{"compound": "P substituting for Cu at the Σ5 (210)[001] symmetric tilt grain boundary in fcc Cu", "system": "one P atom per 0.14 nm² of boundary, pulled along its normal at 0 K with the lateral lattice held, 30-site bicrystal 3.6 Å across at its narrowest with boundaries 12 Å apart, strain counted from the clean bicrystal's length", "method": "DFT (r2SCAN)", "most-elongated Cu-Cu bond distance at the stress peak [Å]": 3.19, "radius of the largest void, to the nearest nucleus, at the highest stress [Å]": 2.0, "greatest lateral slip between neighboring atoms at the critical strain (peak stress) [Å]": 0.2}